Q: What does r2SCAN on PBEsol geometries give for random substitution of copper by antimony in cubic Cu in Fm3̄m (c = 2.9/100 per lattice site)?
A: The approx. Cu share of PDOS(EF) is 98 % and the approx. Sb share of PDOS(EF) is 2 %.

Task: estimate the r2SCAN on PBEsol geometries result for randomly placed Zn atoms on Al sites in Al in Fm-3m (25.0 per 100 lattice sites).
Answer: approx. Al share of PDOS(EF) 61 % and approx. Zn share of PDOS(EF) 39 %

Q: What does DFT (PBEsol) give for random substitution of aluminum by tantalum in cubic NiAl in Pm3̄m (defect concentration 12% on the Al sublattice, 6.1 per 100 sites overall, FM starting configuration)?
A: The approx. Ni share of PDOS(EF) is 77 %, the approx. Al share of PDOS(EF) is 6 % and the approx. Ta share of PDOS(EF) is 17 %.

Q: What does r2SCAN on PBEsol geometries give for randomly placed Ta atoms on Ti sites in TiN in Fm-3m (12.0 per 100 lattice sites, or 24% of the Ti sites)?
A: The approx. Ti share of PDOS(EF) is 72 %, the approx. N share of PDOS(EF) is 12 % and the approx. Ta share of PDOS(EF) is 17 %.